Simulation summary

Q: What does LDA give for ScSnTe [P4/nmm] (at 4 GPa)?
A: The cell volume per atom is 22.3 Å³/atom.